DFT results

Crystal, Symmetry, System, Functional, Average DOS within approximately ±0.2 eV of the Fermi level [states/eV per atom]
Mo₆W, C2/m, "(110)-oriented surface, 8.7 Å film", revPBE, 0.952